We ran transition-state theory on r2SCAN+rVV10 on the reaction nPrCOOH → C4H7O2* + H* (by O-H scission; nPrCOOH = butanoic acid) on a-Al₂O₃ with an OH site density of 7.2 sites/nm² (in-plane cell area 1.11 nm², pressure of the gas 10 Pa) (remark: this method missed its lab check on sticking probabilities; one patch of a glass that a learned potential made; the product can fall back, so it assumes a further step that takes 1 s; the slab has a lower form; with estimated vibrations) and found that its log10(r_net / s⁻¹) per site at 150 °C, competing reactions neglected is -1.1, its log10(r_net / s⁻¹) per site at 250 °C, competing reactions neglected is -1.2, its log10(r_net / s⁻¹) per site at 350 °C, competing reactions neglected is -3.1 and its log10(r_net / s⁻¹) per site at 450 °C, competing reactions neglected is -4.7. We ran HSE06 (partly with r2SCAN force constants) + T-matrix and Boltzmann transport on Co on Ga's site in wurtzite GaN [P63mc] (charge -1, 3 unpaired electrons, no free-carrier scattering, 1e20 defects/cm³) (remark: the same calculation in r2SCAN missed its lab check on dopants that give free carriers; leaves out scattering by the defect's spin or reorientation) and found that its mean phonon-defect scattering rate at 1 THz (mass perturbation only) is 0.0010 ns⁻¹, its mean phonon-defect scattering rate at 1.5 THz (mass perturbation only) is 0.0054 ns⁻¹, its mean phonon-defect scattering rate at 2 THz (mass perturbation only) is 0.018 ns⁻¹, its mean phonon-defect scattering rate at 3 THz (mass perturbation only) is 0.10 ns⁻¹, its mean phonon-defect scattering rate at 4 THz (mass perturbation only) is 0.50 ns⁻¹ and its mean phonon-defect scattering rate at 6 THz (mass perturbation only) is 3.7 ns⁻¹. We ran transition-state theory on HSE06-D3(BJ)//r2SCAN+rVV10 on dimethylbis(methylcyclopentadienyl)hafnium adsorbed on a full inhibitor layer of bis(dimethylamino)dimethylsilane (bound by SiMe2(NMe2)2 + H* → SiC4H12N* + C2H7N; 1.7 per nm²), less one molecule per cell, on a-HfO₂ with an OH site density of 6.7 sites/nm² (1.19 nm² supercell) (remark: not checked against measurements; one patch of a glass that a learned potential made; with estimated vibrations) and found that its kB T² d ln k_des/dT for molecular desorption at 250 °C is 1.50 eV, its log10 of the molecular desorption rate constant in s⁻¹ at 150 °C is 0.5, its log10 of the molecular desorption rate constant in s⁻¹ at 250 °C is 3.9 and its log10 of the molecular desorption rate constant in s⁻¹ at 350 °C is 6.2. When the C_{N} defect in β-N₄Si₃ [P6₃/m, hexagonal] (threefold-axis N site (2c), charge state 0, 1 unpaired spin, defect density 1 × 10^20 cm^-3, isotropic average) is calculated with PBEsol (partly with r2SCAN force constants) + T-matrix and Boltzmann transport (remark: the same calculation in r2SCAN missed its lab check; leaves out scattering by the defect's spin or reorientation; this method makes the pure crystal's conductivity far too high), the lattice thermal conductivity κL at 200 K is 236 W m⁻¹ K⁻¹, the lattice thermal conductivity κL at 400 K is 98.7 W m⁻¹ K⁻¹ and the lattice thermal conductivity κL at 600 K is 61.2 W m⁻¹ K⁻¹. We ran r²SCAN on Au substituting for Si at the Σ5 (210)[001] symmetric tilt grain boundary in diamond-cubic Si (substituting for Si on the boundary plane, charge 0, one solute atom per 0.99 nm²) (remark: not checked against measurements) and found that its segregation energy relative to a substitutional site in bulk Si (negative = favorable segregation) is -0.48 eV. We ran LAK on r2SCAN geometries on R3m InGaZnO₄ with 11.1% of the In atoms replaced by Nb (1.4×10²¹ cm⁻³) (crystalline, Ga and Zn in distinct layers, ordered neutral dopants, lattice constants fixed at pristine r2SCAN values, dopant site symmetry m, SOC neglected) (remark: not checked against measurements; another form is close in energy, and other methods may prefer it) and found that its valence-band shift ΔEv relative to the undoped crystal, aligned at the host cores is 0.025 eV, its spectral weight retained by the valence band edge is 99 %, its Nb share of the VB edge is 0.1 %, its exchange splitting of the valence band maximum (minority minus majority spin) is 0.001 eV, its CBM energy of the doped crystal relative to the pristine CBM, after alignment at the host cores is 0.044 eV and its spectral weight retained by the conduction band edge is 82 %. When CCHC(C)O adsorbed on Mo(110) is calculated with rev-vdW-DF2, the minimum bond length from adsorbed-species carbon to surface molybdenum is 2.03 Å, the minimum bond length from adsorbed-species oxygen to surface molybdenum is 2.11 Å, the longest C-C bond length in the adsorbate is 1.47 Å, the d(C–H) in the adsorbate is 1.09 Å and the d(C–O) in the adsorbate is 1.34 Å. We ran ωB97X-D3(BJ) on the gas-phase reaction Si(CH3)3(N(CH3)2) + cyclo[OSiH2OSiH2OSiH2OSiH2] → Si(CH3)3(OSiH2OSiH2OSiH2OSiH2N(CH3)2) (second reactant: a molecular model of a siloxane ring of four Si; surface modeled: silica) and found that its Hirshfeld charge on the less positive Si at the reaction site in the product is 0.43 e and its Hirshfeld charge on the more positive Si at the reaction site in the product is 0.45 e. We ran r²SCAN on sulfur substituting for nickel at the Σ5 (310)[001] symmetric tilt grain boundary in fluorite NiSi₂ (solute concentration at the boundary of 1 atom/0.92 nm²) (remark: not checked against measurements; the fracture surfaces are metastable; the cut leaves faces that lie above the crystal's plain ones) and found that its solute-induced change in the work of separation per solute atom in the Rice-Wang model, solute staying where cleavage leaves it (negative = embrittling) is 0.39 eV, its segregation-induced change in ideal work of fracture per unit area, solute staying at its as-cleaved site is 0.07 J/m² and its free surface segregation energy E_seg (bulk NiSi₂ substitutional reference, solute not moved from its as-cleaved site, exothermic negative) is -2.24 eV. When nitrogen incorporated in place of oxygen in the amorphous In₂O₃ network (at an O site with original In–O bond lengths of 2.09, 2.14, 2.21 and 2.27 Å) is calculated with HISS (remark: a learned potential made the glass; not checked against measurements, and a related check on crystals missed; one site in one model), the charge-state transition level (-1/+1) under the CBM is 0.75 eV and the charge-state transition level (-1/+1) referenced to the VBM is 2.25 eV. We ran HSE06 (relaxed in HSE06) on H_O in a-InZnO (In:Zn = 1:1) (remark: a learned potential made the glass; not checked against measurements; the RPA puts such levels lower in energy; leaves out sites that trap nothing; some of its traps are shallow in r2SCAN, and may ionise in a larger cell) and found that its σ of ε(+1/-1) over sites is 0.36 eV and its spread (1σ) of the +1/-1 defect transition level over sites, once any downhill hop has occurred in each charge state is 0.25 eV. We ran r²SCAN on a regular Si-Si bond near the interface of SiO2 on Si(001) (0.2 Å into the amorphous SiO2 from interface 2, total charge 0, reaction: Si-Si + HF → Si-F + H-Si) (remark: one path at one site in one model; not checked against measurements) and found that its Ea (forward) is 0.86 eV, its reverse reaction barrier is 2.11 eV and its energy change of the reaction (products minus reactants) is -1.26 eV. We ran r2SCAN ΔSCF on HSE06 geometries on a Ge atom (bonded to 4 Si at 2.37 to 2.40 Å; 2.5 Å into the Si0.75Ge0.25 from the interface) in a stack of SiO₂ on unstrained Si₀.₇₅Ge₀.₂₅(001) (remark: atoms' shifts narrowly missed their lab check; one small model of the interface; the alloy is an ordered stand-in) and found that its Ge 2p BE shift (reference: mean peak position inside the Si₀.₇₅Ge₀.₂₅) is -0.14 eV. When NO adsorbed on bare α-quartz SiO2(0001), closed by siloxane bridges (coverage 0.70 per nm², intact) is calculated with r2SCAN+rVV10, the net atoms-in-molecules (Bader) charge on the adsorbate is 0.00 e, the vacuum level shift upon adsorption is 0.02 eV and the absolute value of the Hirshfeld magnetic moment on the adsorbate is 0.99 Bohr magnetons. When the ML WS₂/ML Ga₂S₃ vdW heterostructure (Ga₂S₃ in the polar α-In₂Se₃ phase) (2×2 top layer, 30° interlayer rotation, √3×√3 polar bottom layer strained to fit, its intrinsic dipole pointing away from WS₂ above its sixfold side) is calculated with optB86b-vdW (remark: not checked against measurements), the interlayer binding energy per unit area is 18.95 meV/Å^2, the spacing of the atomic planes bounding the van der Waals gap is 3.320 Å and the electrostatic potential step ΔV (upper minus lower vacuum) is -1.351 V. When Ge-doped antipolar orthorhombic Pbca ZrO₂ with 6.25% of the cation sites occupied by Ge (fully relaxed Zr₃₀Ge₂O₆₄ supercell, one special quasi-random structure) is calculated with PBEsol (remark: not checked against measurements), the energy relative to the polar orthorhombic Pca2_1 phase is 12.7 meV per formula unit. When the gas-phase oxidative addition Ir(MeCp) + H2 → IrH2(MeCp) is calculated with CCSD(T)//ωB97X-D3(BJ) (remark: the same calculation in ωB97M-V missed its lab check on transition metals' reaction enthalpies; strong spin-orbit coupling is left out), the ΔrH(298 K) is -276.7 kJ/mol. We ran r2SCAN+rVV10 on a Pca2_1 Hf₀.₅Zr₀.₅O₂(001) ferroelectric capacitor with CoAl(110) top and bottom electrodes in short circuit (8 cation planes thick, ordered alloy, CsCl-type CoAl strained to fit the film, abrupt single-domain model, polarization counted from cubic fluorite, polarized from bottom to top, with one O moved from the film's outermost layer into the electrode at the bottom interface, one per 79 Å², neutral cell) (remark: not checked against measurements; the electrode is strained by up to 6.9%) and found that its electron donation from the defect to the bottom electrode (BE) atoms by Bader partitioning is -0.19, its number of electrons donated by the defect to the top electrode's own atoms (Bader analysis) is -0.08, its Bader charge of the moved O is -1.43 e and its depth of the moved O past the electrode's first metal plane is 0.53 Å. We ran HSE06 on H interstitial near the amorphous Al₂O₃/amorphous InGaZnO₄ interface (on the a-Al₂O₃ side, 5.2 Å from interface 2, bonds: 1 O at charge +1, 1 Al at charge -1) (remark: one site in one model; one charge is only metastable; this method missed its lab check; includes rebonding) and found that its offset ΔQ of the potential energy minima in the configuration coordinate diagram, +1/-1 is 15.6 amu^½ Å. We ran PBEsol on rescaled r2SCAN geometries on O trapped at a vacancy in Os [P63/mmc] (vacancies in equilibrium, under 1 bar each of H2O and H2, if no compound forms) (remark: not checked against measurements) and found that its log10 of the oxygen solubility (atoms per host atom) at 100 °C is -67.7, its log10 of the oxygen solubility (atoms per host atom) at 400 °C is -38.4 and its log10 of the oxygen solubility (atoms per host atom) at 800 °C is -24.7. We ran rev-vdW-DF2 on the conversion of adsorbed HCOOH and adsorbed chlorine into adsorbed HCOO and adsorbed HCl on Cu(111) (remark: this method missed its lab check; the top lies below the separated reactants or products) and found that its energy barrier measured from the isolated adsorbed reactants is 0.71 eV. We ran PBE0-D3(BJ) on the gas-phase reaction Ti(NMe2)2(OiPr)2 → Ti(NMe2)(OiPr)2 + NMe2 (remark: not checked against measurements) and found that its bond-breaking enthalpy at 298 K is 292.2 kJ/mol and its entropy of reaction, ΔS_rxn (T = 298 K, P = 1 bar) is 201 J/(mol K). We ran LAK + Boltzmann transport with a constant mean free path on the Ca-Cu-Cd compound Ca₅Cu₂Cd [I4/mcm, tetragonal] (r²SCAN geometry) (remark: the same calculation in r2SCAN missed its lab check) and found that its single-band carrier concentration at 295 K from the absolute value of the mean RH is 11.0 ×10²² cm⁻³ and its Hall mobility at 295 K divided by the mean free path in nm is 0.282 cm²/(V s). We ran a collision-limit estimate on ωB97M(2)//PBE0-D3(BJ) on the gas-phase reaction BH2(NMe2) → BH(NMe2) + H (remark: not checked against measurements) and found that its common logarithm of an upper bound on the high-pressure-limit rate constant in s⁻¹ at 200 °C is -32.1, its common logarithm of an upper bound on the high-pressure-limit rate constant in s⁻¹ at 300 °C is -23.5 and its common logarithm of an upper bound on the high-pressure-limit rate constant in s⁻¹ at 400 °C is -17.4. We ran HISS on the Li_{Zn} defect in ZnO (zinc oxide) (N↑ − N↓ equivalent to 1 μB at q = 0 and 0 μB at q = -1) (remark: this level is far from its measurements; such values missed their lab check) and found that its effective phonon energy ħΩ in charge state 0, along the 0/-1 configuration coordinate is 26 meV, its structural relaxation energy of the q = -1 state from the atomic positions of the q = 0 state is 1.33 eV, its Huang–Rhys S of the final charge state -1 after a vertical transition at the geometry of charge state 0 is 36, its effective phonon energy ħΩ in charge state -1, along the 0/-1 configuration coordinate is 34 meV and its emission linewidth at 0 K for electron capture by the 0 charge state is 0.50 eV. We ran HSE06 on Ba-doped m-ZrO₂ (P21/c), 3.12 cat% Ba, with 1.56% compensating O vacancies (fully relaxed Zr₃₁BaO₆₃ supercell, one special quasi-random structure) and found that its mean static dielectric constant at fixed strain is 19.8, its lowest principal static κ at fixed strain is 16.8, its intermediate principal component of the static permittivity tensor (clamped) is 20.9 and its largest principal static εr at constant strain is 21.7. We ran binary-encounter-Bethe (BEB) theory on Hartree-Fock orbitals with an ωB97M-V threshold on gaseous ReH2 (name: rhenium dihydride) (remark: not checked against measurements; Hartree-Fock's electronic state may differ from DFT's; a ground state's spin is unsure) and found that its electron-impact TICS at 10 eV is 0.116 Å², its electron-impact TICS at 12 eV is 0.521 Å², its electron-impact TICS at 15 eV is 1.59 Å², its electron-impact TICS at 20 eV is 3.30 Å², its electron-impact TICS at 30 eV is 5.21 Å² and its electron-impact TICS at 50 eV is 6.34 Å². We ran PW6B95-D3(BJ)//ωB97X-D3(BJ) on the gas-phase silylation Ru(EtCp)2 + SiH4 → Ru(EtCp)(SiH3) + EtCpH (EtCpH: 1-ethylcyclopentadiene) (remark: not checked against measurements) and found that its ΔHTS (298 K, singlet, step 1 of 2, vs. separated reactants) is 139.7 kJ/mol. We ran CCSD(T)//ωB97X-D3(BJ) on the gas-phase ion-pair formation e⁻ + CF3Cl → CF3⁺ + Cl⁻ + e⁻ (remark: not checked against measurements) and found that its thermochemical onset at 0 K is 9.19 eV. We ran B3LYP-D4/C-PCM on the third transition state for Si–N bond breaking in silicon nitride wet etching by aqueous HF (cluster model Si(OH)₂F-NHSiH₃) (3 further explicit waters, etchant at 1 mol/L, associative path; at this point: Si-N breaks) and found that its length of the Si–N bond to the leaving group is 2.372 Å and its imaginary-mode frequency νi (magnitude) is 150 cm⁻¹. We ran HSE06 on r2SCAN+rVV10 geometries on Pca2_1 HfO₂:Zr (50% of cation sites) with the dopants placed in successive adjacent cation planes perpendicular to the polar phase's c axis (Hf₁₆Zr₁₆O₆₄ simulation cell under stress-free conditions, homogeneous 180° switching through the Pbcm structure with oxygen crossing the metal-atom planes) (remark: not checked against measurements) and found that its polarization reversal barrier is 181.9 meV per formula unit. We ran r2SCAN+rVV10 on one Ar atom in amorphous silicon oxycarbide with 9% C and no H (modelled as Si42C10O64) (at one cell's lowest site, centred 3.4 Å from the nearest atom of the undisturbed glass, closest contact Ar to O 3.41 Å) (remark: not checked against measurements; the glass is a bond-switching model) and found that its solution energy (relative to the free gas, negative if bound) is -0.27 eV and its ZPE correction to E_sol is 0.01 eV.